Calculated properties

[r²SCAN] Re3As7 (Im-3m), Ge substituting for As (next to 1 As and 3 Re), 1 in 28: substitution energy = -0.63 eV
[optPBE-vdW] CuAg3 (P4/nmm, #129), Zn dopant on an Ag site (site 3 of 3), substitution level 1/24 (remark: doubtful: it includes the strain energy of another functional's geometry): substitution energy = -0.21 eV
[BEEF-vdW] PdHf (Cmcm, #63), Zn dopant on a Pd site, substitution level 1/12 (remark: doubtful: it includes the strain energy of another functional's geometry): substitution energy = 1.19 eV
[MACE-MPA-0 (machine-learned potential)] β-WP2, Cr dopant on a W site, substitution level 1/12: substitution energy = 0.42 eV
[GGA-PBEsol] AgNa2SbBr6 (R3, #146), I dopant on a Br site (site 1 of 2), substitution level 1/24: substitution energy = 0.38 eV
[GGA-PBEsol] MnHf (Fd-3m, #227), Mo dopant on a Hf site, substitution level 1/12 (remark: doubtful): substitution energy = 0.67 eV
[AM05] Ag3Ba5 (P63/mcm, #193), La dopant on a Ba site (14-fold site), substitution level 1/20 (remark: doubtful: it includes the strain energy of another functional's geometry): substitution energy = 0.22 eV
[r²SCAN] Cr2Ta (Fd-3m, #227), Co dopant on a Ta site, substitution level 1/8: substitution energy = 1.70 eV
[GGA-PBEsol] Ba2RuZnN (P4/mmm), O substituting for N, 1 in 6: substitution energy = -2.39 eV
[GGA-PBEsol] Sn2RbBr5 (Fmmm, #69), K dopant on a Rb site, substitution level 1/4: substitution energy = 0.12 eV
[HSE] NiAs-type CuSn, Al dopant on a Sn site, substitution level 1/16: substitution energy = 0.05 eV
[GGA-PBEsol] orthorhombic ZnGeN2 (Pna21, #33), Au dopant on a Zn site, substitution level 1/8: substitution energy = 4.13 eV